Simulation summary

With HSE, we obtain for a Mg_Cu center in NbCu₂KSe₄ [No. 40] (site 4a at 0 0 0.26) a donor level (+/0) above Ev of 1.50 eV and a donor level (+/0) below Ec of 0.72 eV. Calculations on O vacancy in MgScGaO4 [Imma] (site 8h at 0 0.01 0.25) with DD-RSH-CAM (remark: further charges may be stable) yield a double donor level (2+/+) above Ev of 4.19 eV, a double donor level (2+/+) below Ec of 2.23 eV, a donor level (+/0) above Ev of 4.22 eV and a donor level (+/0) below Ec of 2.21 eV. Calculations on a vanadium-on-indium substitution in Al₃InAs₄ [No. 215] with HSE yield an acceptor level (0/-) above Ev of 1.56 eV and an acceptor level (0/-) below Ec of 0.62 eV. With HSE, we obtain for a Co_Li center in Li₃BO₃ [No. 14] (site 4e at 0.01 0.23 0.48) a double acceptor level (-/2-) above Ev of 6.88 eV and a double acceptor level (-/2-) below Ec of 0.39 eV.